Computed values

r2SCAN+rVV10 run on free-standing monolayer WSe2 (2H) under 2% biaxial compression (remark: such values missed their lab check) finished: E_VBM vs. vacuum = -5.26 eV
DD-PBE0 run on F on O's site in amorphous InGaZnO4, at an O site originally bonded to Ga at 1.83 Å, In at 2.11 Å, In at 2.18 Å, In at 2.27 Å, Fermi level at the conduction band minimum, against ½F2 and ½O2 (remark: a learned potential made the glass; not checked against measurements; one site in one model) finished: charged-state formation energy (q = +1) = -0.21 eV
r2SCAN ΔSCF on r2SCAN+rVV10 geometries run on β-Si3N4 (0001) facet functionalized with NH2 at 6.0/nm² and NH at 6.0/nm², O atom (in C8H10O2Ru; bonded to C; one of 2 alike) of the adsorbed product of the step Ru(dmbd)(CO)3 → Ru(dmbd)(CO)2* + CO (dmbd = 2,3-dimethylbutadiene), coverage 0.67 per nm² (remark: not checked against measurements; the product may have lower forms) finished: core-level O 1s binding-energy shift (relative to O bonded to C in gaseous Ru(dmbd)(CO)3) = -2.60 eV, initial-state part of the O 1s shift (relative to O bonded to C in gaseous Ru(dmbd)(CO)3) = -1.64 eV, final-state (screening) part of the O 1s shift (relative to O bonded to C in gaseous Ru(dmbd)(CO)3) = -0.96 eV
optB88-vdW//rev-vdW-DF2 run on W(CO)4/W(110) adsorption system (remark: the same calculation in rev-vdW-DF2 missed its lab check) finished: E_f (vs. W(s), CH4(g), H2O(g), H2(g)) = 3.70 eV
HSE06-D3(BJ)//r2SCAN+rVV10 run on H-covered GaN(000-1), reaction H* + H* → H2(g) (recombinative desorption) at two neighbouring top atoms (N-H and N-H), H on three top atoms in four, 1.05 nm² cell (remark: not checked against measurements; its electronic state is in doubt) finished: ΔE(ads. products), pre-desorption reaction energy = 5.09 eV, energy of desorption of the gaseous product = 0.08 eV
r²SCAN run on a-InGaZnO (In:Ga:Zn = 10:1:1), Ga atom (bonded to 4 O; 3.11 Å from the defect) at an O vacancy holding one H (charge +1; as H on metal; the missing O was bonded to 4 In; nearest metals In at 2.0 Å, In at 2.3 Å, In at 2.6 Å, In at 2.7 Å and Ga at 3.4 Å) (remark: such values missed their lab check; a learned potential made the glass; the sign means little, as η is near 1) finished: ⁷¹Ga quadrupolar coupling constant C_Q = -10.0 MHz, asymmetry parameter η of the electric field gradient tensor = 0.95
r2SCAN+rVV10 run on Hf0.5Zr0.5O2 in the polar orthorhombic Pca2_1 structure with Y replacing 6.25% and Sc replacing 6.25% of the cations, charge-balanced by vacancies on 3.12% of the O sites, stress-free, one quasi-random Hf14Zr14Y2Sc2O62 cell (remark: not checked against measurements; the polar phase is strongly distorted) finished: orientationally averaged ε∞ = 4.78
LAK on r2SCAN geometries run on amorphous ternary oxide containing indium and gallium in a mole ratio of 1 to 2, O atom (neighbours Ga at 1.92 Å (which has 6 O), In at 2.08 Å (6 O), In at 2.13 Å (5 O); 3.02 Å from the defect) at interstitial H (charge -1; as H on metal; nearest metals In at 1.8 Å, Ga at 2.1 Å, Ga at 3.1 Å, Ga at 3.4 Å and Ga at 3.7 Å) (remark: such values missed their lab check; a learned potential made the glass; usually not the lowest form at this charge) finished: NQCC C_Q for ¹⁷O = 4.52 MHz, asymmetry parameter η of the electric field gradient tensor = 0.40